Calculated properties

Crystal	Symmetry	System	Theory	Remark	Result
Hf2TiN	P63/mmc	-	DFT-PBEsol	-	bulk modulus 156 GPa
Pb₂HfO₄	P4₂/mbc	-	r2SCAN+rVV10	-	formation energy -2.4 eV/atom
Li₂BeS₂	Ibam	-	mBEEF	-	volume 14 Å³/atom
Hf3Te2	I4/mmm	-	vdW-DF2	-	volume 28 Å³/atom
ordered Cd₀.₂₅Zn₀.₇₅S₀.₇₅Se₀.₂₅	Pmm2	-	DFT-PBEsol	-	static dielectric constant 10
InAl₂P₂Sb	I4̄m2	at 8 GPa	DFT-PBEsol	-	lowest optical phonon at the zone centre (negative if imaginary) 52.65 cm⁻¹; mean lattice thermal conductivity at 300 K 15.01 W/(m K); lattice thermal conductivity across the c axis at 300 K 17.14 W/(m K); mean lattice thermal conductivity at 300 K with a single isotope of each element 15.09 W/(m K)
SnPtS₃Se	Cm	+3% uniaxial strain along [001]	r2SCAN+D3(BJ)	-	volume 22 Å³/atom
Hf₃SnO₈	P4̄3m	-	DFT-r2SCAN	without LO-TO splitting	highest zone-center phonon 735 cm-1
ordered ZnS₀.₈Te₀.₂	Imm2	-	DFT-PBEsol	-	transverse speed of sound in a polycrystal 2.620 km/s; elastic Debye temperature 317.2 K
Cu3Au-type NbIr₃	-	+3% uniaxial strain along [110], other dimensions held	DFT-PBEsol	-	lowest optical phonon at the zone centre (negative if imaginary) 113.7 cm⁻¹
Sr₂CoZnO₂Se₂	P3m1	-1% uniaxial strain along [11-20]	BLYP	not the ground state	magnetic moment 0.4 μB/atom
TiSnPtSe6	P3m1	+2.4% biaxial strain in the (0001) plane	r2SCAN+D3(BJ)	-	strain normal to the (0001) plane -2.778 %